Calculated properties

Within ωB97M-V//PBE0-D3(BJ), the gas-phase reaction [Ca(OMe)2]2 → 2 Ca(OMe)2 (remark: not checked against measurements) is found to have a Gibbs energy of reaction at 700 K and 1 bar of 107 kJ/mol.
CH$_{4}$ on the (101) surface of α-cristobalite SiO$_{2}$ carrying 4.9 Si–H groups per nm² (adsorbed without dissociation, 0.61/nm²) was studied in HSE06-D3//r2SCAN+rVV10 (remark: not checked against measurements), where its adsorption energy (negative if bound) equals -0.16 eV.
Within PBEsol on HSE06 geometries, a W substitutional on Al in wurtzite aluminum nitride (charge -1, spin 2, about Cs symmetry, nucleus: W with 4 N at 2.03 to 2.17 Å, part of the defect and with the most spin) (remark: sensitive to the k-mesh) is found to have a net spin on the atom (in its Voronoi cell) of 2.292 electrons.
OH adsorbed on Pt(111)-(2×2)-O with 0.25 ML O in fcc hollows (adsorbed without dissociation, 0.94/nm²) was studied in r2SCAN+rVV10 (remark: the program warned about an electronic state), where its net Bader charge on the adsorbate equals -0.38 e, its work function change on adsorption equals 0.10 eV and its magnitude of the adsorbate's Hirshfeld spin moment equals 0.00 μB.
Within HSE06 ΔSCF on r2SCAN+rVV10 geometries, a Cl atom (in Cl5Si2; bonded to Si; Cl-Si 2.23 Å) of the adsorbed product of the step O-H* + Si2Cl6 → O-Si(SiCl3)Cl2* + HCl (SiCl3 = trichlorosilyl) on hydroxylated monoclinic HfO2(001), with 7.6 bridging OH per nm² (coverage 0.95 per nm²) (remark: not checked against measurements; the product may have lower forms) is found to have a core-level Cl 2p3/2 binding-energy shift (relative to Cl bonded to Si in gaseous Si2Cl6) of -3.28 eV.
Within PBEsol on HSE06 geometries, F on O's site next to interstitial H in theta-Al2O3 (C2/m) (charge +1, spin 1/2, on the O site with 3 Al at a mean 1.83 Å, about C1 symmetry, nucleus: F with 3 Al at 1.86 to 2.13 Å, part of the defect, 2.19 Å from the atom with the most spin) (remark: this charge is never the stable one; in a test radical the isotropic part was over 25% off the all-electron value) is found to have an isotropic ¹⁹F hyperfine coupling a of 380 MHz and an axial ¹⁹F hyperfine coupling b (A∥ = a + 2b) of 46.4 MHz.
the reaction Ir(EtCp)(CO)2* → Ir(EtCp)(CO)* + CO* on Ir(111) precovered with 5.6 CO per nm² (surface cell area 1.61 nm²) was studied in harmonic transition-state theory on rev-vdW-DF2 (remark: this method missed its lab check on clean surfaces' barriers; may be too fast, as any rise to the separated fragments isn't counted), where its log10 of the forward rate constant in s⁻¹ (200 °C) equals 12.4, its log10 of the forward rate constant in s⁻¹ (300 °C) equals 12.4 and its log10 of the forward rate constant in s⁻¹ (400 °C) equals 12.4.
Within r2SCAN, the 18 Zn atoms in non-crystalline In–Ga–Zn oxide with [In]:[Ga]:[Zn] = 1:2:1 (sample 5, generated by quenching, no defect introduced) (remark: such values missed their lab check; a learned potential made the glass) is found to have a mean size of the quadrupole coupling C_Q of ⁶⁷Zn (over all) of 17.9 MHz, a mean size of the quadrupole coupling C_Q of ⁶⁷Zn (over the 13 bonded to 4 O) of 18.8 MHz and a mean size of the quadrupole coupling C_Q of ⁶⁷Zn (over the 5 bonded to 5 O) of 15.4 MHz.
interstitial O in amorphous In-Ga-Zn oxide (In:Ga:Zn = 3:1:2) (at a site where it rests at charge 0 as a peroxide ion, with O bonded to Zn at 1.99 Å, In at 2.29 Å, In at 2.36 Å, and O bonded to In at 2.15 Å, In at 2.48 Å, Fermi level at the conduction band minimum, against ½O2) was studied in r2SCAN (remark: a learned potential made the glass; not checked against measurements, and a related check on crystals missed; one site in one model), where its formation energy (charge 0) equals 0.94 eV and its formation energy (charge -2) equals -0.34 eV.
Sn on Ga's site next to a vacancy of In in InGaZnO4 (P2/m) (with its cations ordered, on the In site with 6 O neighbours at a mean 2.19 Å, net spin 1 μB at charge -1 and 0 μB at charge -2) was studied in HISS (remark: the same atoms are lower as another defect; such values missed their lab check), where its emission width at 0 K (electron capture at charge -1) equals 0.53 eV.
Within HSE06, Rh on Cd's site in zinc-blende CdTe (F-43m) (remark: spin-orbit coupling matters here, and is left out; less sure for a partly filled d or f shell) is found to have a transition level above valence band (0/-1) of 1.22 eV and a transition level below conduction band (0/-1) of 0.35 eV.
Within RPBE//rev-vdW-DF2, the reaction SiClN(CH3)2* → N(CH3)2* + SiCl* on Mo/Si-terminated tetragonal MoSi2(110) is found to have an activation barrier from the adsorbed reactant of 0.90 eV.
Within r2SCAN+rVV10, the band of the symmetric Ru-O stretch of O bonded to three Ru and Ti (the higher in wavenumber of 2 such; one mode per cell) at the reacting site after the step TiCl4 → TiCl3* + Cl* on Ru(0001) with a (2×2) O adlayer at quarter-monolayer coverage in hcp hollows (cell area 1.0 nm²) (remark: not checked against measurements; the product may have lower forms) is found to have an infrared intensity (per cell, field normal to the surface) of 4.8 km/mol.
Co(acac)2 adsorbed on Co/Si-terminated CoSi(100) precovered with 2.6 N(CH3)2 per nm² (1.56 nm² cell, acac: acetylacetonate) was studied in rev-vdW-DF2, where its shortest bond from adsorbate Co to surface Co equals 2.56 Å, its shortest bond from adsorbate Co to surface Si equals 2.72 Å, its shortest bond from adsorbate C to surface Co equals 2.02 Å, its shortest bond from adsorbate O to surface Si equals 1.75 Å, its longest C-C bond length within the adsorbate equals 1.51 Å and its longest Co-O bond length within the adsorbate equals 2.01 Å.
Within binary-encounter-Bethe (BEB) theory on G0W0 levels//ωB97X-D3(BJ), gaseous Ti(SH)2 (name: bis(sulfanyl)titanium) (remark: not checked against measurements) is found to have a peak total electron-impact ionization cross section of 13.3 Å² and an electron energy at the peak of the ionization cross section of 61 eV.
a t-Hf$_{0.5}$Zr$_{0.5}$O$_{2}$ (110) slab in vacuum (P42/nmc, 6 cation layers) (hkl referred to a 3.6×3.6×5.2 Å cell, Hf/Zr alternating planes, each face with 1 × (2 N for 3 O) per 26 Å²) was studied in r2SCAN+rVV10 (remark: not checked against measurements; it may have no barrier to the lower form; only metastable), where its surface stress along the cell's 5.06 Å edge (positive if tensile) equals -2.55 N/m, its surface stress perpendicular to the cell's 5.06 Å edge (positive if tensile) equals 1.61 N/m and its magnitude of the shear surface stress along the cell's 5.06 Å edge equals 0.48 N/m.
Within harmonic transition-state theory on optB88-vdW//rev-vdW-DF2, the reaction Ti(N(CH3)2)2Cl2* → Ti(N(CH3)2)2Cl* + Cl* on Al-terminated γ-TiAl(110) precovered with 5.8 C2H5 per nm² (surface cell area 1.37 nm²) (remark: the same calculation in rev-vdW-DF2 missed its lab check on clean surfaces' barriers; the barrier may be too high, as the path starts above the reactants' lowest state; the surface itself rearranges; the program warned about an electronic state; the layer rearranges into a higher form than its reference, and a lower one may exist; may include a further rebuilding of the surface; may be too fast, as any rise to the separated fragments isn't counted) is found to have a log10 of the reaction probability per collision from the gas (300 °C, if the layer doesn't block it) of -11.1.
gaseous Cr(C2H4)(CO)5 (name: pentacarbonyl(ethylene)chromium) was studied in G0W0@ωB97X-D3(BJ)//ωB97X-D3(BJ) (remark: not checked against measurements), where its binding energy of occupied level 7 (counted from the highest, with levels of like energy grouped) equals 14.5 eV, its binding energy of occupied level 8 (counted from the highest, with levels of like energy grouped) equals 15.1 eV, its binding energy of occupied level 9 (counted from the highest, with levels of like energy grouped) equals 15.4 eV, its binding energy of occupied level 10 (counted from the highest, with levels of like energy grouped) equals 15.9 eV, its binding energy of occupied level 11 (counted from the highest, with levels of like energy grouped) equals 16.1 eV and its binding energy of occupied level 12 (counted from the highest, with levels of like energy grouped) equals 16.6 eV.
Within r2SCAN+rVV10, the band of the Si-H stretch of SiH bonded to three Si (2 modes per cell) beside the reacting site before the step SiH2Cl2(g) → SiHCl2* + H* (at two neighbouring top atoms (bare Si and bare Si)) on Si(111) slab with H atoms on the remaining surface sites (cell area 1.2 nm²) is found to have a harmonic wavenumber (intensity-weighted mean) of 2148 cm-1, an anharmonic wavenumber (Morse estimate) of 2069 cm-1 and a harmonic wavenumber with D in place of H of 1545 cm-1.
Within transition-state theory on rev-vdW-DF2//r2SCAN+rVV10, the reaction GaCl3(g) → GaCl2* + Cl* (dissociative adsorption; GaCl2 goes to the As atom and Cl to the Ga atom) at two bonded surface atoms (bare Ga and bare As) on (111)A-oriented GaAs with a clean 2×2 surface (1.66 nm² surface cell) (remark: r2SCAN+rVV10 missed its lab check on barriers) is found to have a log10 of the rate constant of crossing the barrier in s⁻¹ (from the adsorbed state, 400 °C) of 11.5, a log10 of the rate constant of crossing the barrier in s⁻¹ (from the adsorbed state, 550 °C) of 11.7 and a log10 of the rate constant of crossing the barrier in s⁻¹ (from the adsorbed state, 700 °C) of 11.8.
SiMe3(NMe2) adsorbed on bare GaSb(110) (coverage 0.63 per nm², intact) was studied in r2SCAN+rVV10, where its shortest bond from adsorbate N to surface Ga equals 2.18 Å, its largest change in Si-N bond length on adsorption equals 0.099 Å, its largest change in C-N bond length on adsorption equals 0.036 Å and its largest change in Si-C bond length on adsorption equals -0.022 Å.
K on Ga's site in β-Ga2O3 (C2/m) (octahedral Ga site, charge -2) was studied in PBEsol, where its on-site force constant of K (softest direction) equals 7.2 eV/Å², its on-site force constant of K (intermediate direction) equals 11.6 eV/Å² and its on-site force constant of K (stiffest direction) equals 12.6 eV/Å².
Within HSE06 on r2SCAN geometries, an O atom (bonded to 2 In and 1 Zn; 3.25 Å from the defect) at interstitial H (charge -1; as a hydroxyl; nearest metals Zn at 2.4 Å, Zn at 2.4 Å, Ga at 2.8 Å, In at 2.9 Å and Ga at 3.0 Å) in non-crystalline In–Ga–Zn oxide with [In]:[Ga]:[Zn] = 2:1:1 (remark: such values missed their lab check; a learned potential made the glass; it may ionize in a larger cell; metals trap two of the electrons, and in HSE06 such forms are almost never as stable as charge +1) is found to have a quadrupole coupling C_Q of ¹⁷O of 5.15 MHz.
Within r2SCAN+rVV10, an O atom (bonded to C and Hf) of intact adsorbed Hf(OEt)4 on pristine molybdenum (110) substrate (surface concentration Γ = 0.65 nm⁻²) is found to have a bond length O-C of 1.40 Å, a bond length O-Hf of 1.92 Å and a height above the adsorbate-free surface's top heavy atom of 4.0 Å.
Rh on Ga's site in zinc-blende GaP (F-43m) (net spin 2 μB at charge 0 and 3 μB at charge -1, in a metastable form at charge 0) was studied in HISS (remark: from an extrapolated curve; such barriers missed their lab check, and real ones can be far lower), where its classical capture barrier from the configuration-coordinate curves (hole capture at charge -1) equals 0.70 eV.
the binding of neutral C$_{3}$H$_{7}$NO$_{3}$ to [Hf(OH)$_{4}$(H$_{2}$O)$_{2}$] in water yielding [Hf(C$_{3}$H$_{6}$NO$_{3}$)(OH)$_{3}$(H$_{2}$O)] and 2 H$_{2}$O (ligand, in any protonation state: L-serinate) was studied in ωB97M-V/SMD//B3LYP-D4 with 12 explicit outer waters (remark: not checked against measurements, and ωB97M-V/SMD's mean absolute error on binding constants is 2.5 log units), where its log10 of the equilibrium constant at 25 °C equals 4.9 and its standard Gibbs energy of reaction at 25 °C equals -27.9 kJ/mol.
one strontium atom on free-standing monolayer 1H-MoS$_{2}$ with oxygen in place of one sulfur of the upper face was studied in RPBE on r2SCAN+rVV10 geometries (remark: not checked against measurements; assumes that the spin changes freely), where its barrier to pass through the sheet from where it lands (from above) equals 8.04 eV and its barrier to pass through the sheet from where it lands (from below) equals 7.26 eV.
Within HSE06, interstitial O near the interface of amorphous HfO2 on amorphous SiO2 (2.1 Å into the amorphous HfO2 from interface 2, bonded to 1 Hf + 1 Si at charge 0, bonded to 2 Hf + 1 Si at charge -2) (remark: one site in one model; its depth differs with its charge; this method missed its lab check) is found to have an isotropic O-17 hyperfine coupling of the atom with the most spin (charge state -1) of -55.2 MHz.
Within B3LYP-D4/C-PCM, the second transition state in the aqueous oxidation of the Si-Ge bond of SiH$_{2}$(GeH$_{3}$)-GeH$_{3}$ (a cluster model of SiGe) by HO$_{2}$⁻ (no further explicit waters, etchant at 1 mol/L, multistep oxidation; at this point: Ge-O forms, Si-Ge breaks and O-O breaks) is found to have a Si-Ge distance (bond to the leaving group) of 2.584 Å and a magnitude of the imaginary frequency of 423 cm-1.
Within r2SCAN, InAlP$_{2}$ (P-4m2) at a substitutional Mg doping level of 1.4×10²¹/cm³ (12.5% of In positions) (ordered-alloy model without spin-orbit coupling, periodic arrangement of neutral dopant atoms, undoped bulk r2SCAN cell dimensions) (remark: the same calculation in HSE06 missed its lab check) is found to have an optical effective mass of the holes of 0.760 m_e and a unscreened plasma energy of 1.57 eV.
Within r2SCAN, an O atom (bonded to 2 Ga and 1 Zn at 1.85 to 1.99 Å) in a-Ga-Zn-O (cation ratio Ga:Zn = 1:1) (sample 5, generated by quenching, no defect introduced) (remark: such values missed their lab check; a learned potential made the glass) is found to have a quadrupole coupling C_Q of ¹⁷O of 5.06 MHz and a field-gradient asymmetry η of 0.58.
Within HSE06, a C substitutional on O in hexagonal lanthanum oxide (q = 0, S = 1, O site with 6 La neighbors at an average of 2.73 Å, approximate C2h symmetry) is found to have a net spin on all the C atoms of 1.61 electrons, a net spin on all the La atoms of 0.22 electrons and a net spin on all the O atoms of 0.17 electrons.